compound  symmetry  system  functional  remark  result
B4PAsSb2  Pmm2  at 4 GPa  DFT-HSE06  without LO-TO splitting  highest phonon wavenumber at q = 0 (without LO–TO splitting) 747 cm^-1
TaCo2B2  I4/mmm  biaxially strained by -0.75% in the (110) plane  DFT-PBEsol  -  volume 9.3 Å3/atom
B2 SrO  -  -  vdW-DF-cx  -  energy relative to the rock-salt phase 363.2 meV per atom
NiAsTe  P3m1  -  r²SCAN+rVV10  without LO-TO splitting  highest phonon wavenumber at q = 0 (without LO–TO splitting) 245 cm^-1
TiVI6  P-31m  same cell size and shape as ZrVI6  rVV10  -  maximum atom-resolved spin moment 2.326 μB
Cs2RbAuC4N4  Cc  -  AM05  -  computed band gap Eg 4.27 eV
IrGe2  Fm-3m  same cell size and shape as IrSn2  DFT-r2SCAN  -  DOS within ~0.2 eV of EF 0.474 states/eV per atom; mean Fermi speed 6.692 10⁵ m/s; direction-averaged ωp 5.396 eV; bulk resistivity × MFP, directional mean 12.98 10⁻¹⁶ Ω m²
LiAg3ZrSe4  P-43m  -  DFT-HSE06  -  computed band gap Eg 2.22 eV
Ga2AlAsS3  Cm  -  DFT-HSE06  -  E_form -0.79 eV/atom
PNO  Cc  biaxially strained by +2% in the (001) plane  HSE06+BSE  -  Eb (lowest direct exciton) 1.526 eV; photon energy of the first optically allowed exciton resonance 5.827 eV; n at 589 nm including e–h interaction 1.862
Cs2MoOF5  I4mm  -  r²SCAN+SOC  -  maximum atom-resolved spin moment 0.892 μB; maximum absolute local orbital moment 0.047 μB
ZrOHI  R-3m  at 4 GPa  DFT (LDA)  -  volume 14.3 Å3/atom
KHS  P2_1/m  biaxially strained by -2.4% in the (001) plane  DFT-PBEsol  -  static εr 6.3
Ca2La4Sn2AsN  I4/mmm  -  HISS  -  DOS within ~0.2 eV of EF 0.438 states/eV per atom
Ba4Zn4SiGePb2  Imm2  -  optB88-vdW  -  computed band gap Eg 0.00 eV
Ca3Mg3N4  C2  -  r²SCAN+D4  -  volume 15.0 Å3/atom
Fr4ZnP2  R-3m  -  PET-MAD-S 1.6 (machine-learned potential)  -  bulk modulus B0 17 GPa
TaPt  P4/mmm  -  MS0  -  DOS within ~0.2 eV of EF 0.500 states/eV per atom; mean Fermi speed 6.586 10⁵ m/s
MoFeCoPb  F-43m  on the lattice of CrFeCoPb  PBEsol+DMFT  -  largest local d moment surviving at long times in the paramagnet 1.536 μB; max. instantaneous d moment 2.124 μB
LiCaCoH6  F-43m  +2% biaxial strain in the (110) plane  DFT-r2SCAN  -  frequency of the lowest Γ-point optical mode (negative values denote imaginary frequencies) 150.1 cm^-1; average electronic part of the relative permittivity 3.914; isotropically averaged refractive index n(λ → ∞) 1.978
NiAs-type SnCu  P63/mmc  -1.2% biaxial strain in the (10-10) plane  DFT-HSE06  -  strain energy 2.511 meV per atom; direction-averaged in-plane stress σip (positive for tension) -1.723 GPa
Y2In2AlN5  R-3m  -  DFT-r2SCAN  -  frequency of the lowest Γ-point optical mode (negative values denote imaginary frequencies) 77.66 cm^-1
Na2InAlSe4  I-4  -  DFT-r2SCAN  -  volume 28.2 Å3/atom
CaAg4P2  Cmmm  +0.8% biaxial strain in the (001) plane  DFT-r2SCAN  -  first-shell Ag bond distance (max.) 2.924 Å; (001) out-of-plane strain -0.855 %
SbAsO2F2  P1  -  HSE06+BSE  -  Eb (lowest direct exciton) 0.771 eV; photon energy of the first optically allowed exciton resonance 4.176 eV; n at 589 nm including e–h interaction 2.060
ZrAl3-type Pd3In  -  biaxially strained by -1% in the (100) plane  DFT-PBEsol  -  volume 15.5 Å3/atom
Fe2P2O7  C2/m  -  DFT-HSE06  doubtful: the run may have ended in a false, metastable or unconverged electronic or spin state  computed band gap Eg 1.17 eV
HfCuSn  P6_3mc  -  DFT-r2SCAN  -  volume 18.4 Å3/atom
TlCaRhI6  P312  -  DFT-PBEsol  -  effective mass of electrons 0.71 m0
KScS2  P-3m1  -  PET-MAD-S 1.6+D3(BJ) (machine-learned potential)  -  G_Hill 34.21 GPa; Hill-averaged Young's modulus 84.19 GPa; elastic stiffness coefficient c11 104.7 GPa; elastic stiffness coefficient c12 28.47 GPa; elastic stiffness coefficient c13 23.98 GPa; elastic stiffness coefficient c33 106.5 GPa
Tl2Ag2SeTe  P-6m2  -  WC  -  computed band gap Eg 0.00 eV
GaHBr  C2/m  -  DFT-PBEsol  -  volume 25.8 Å3/atom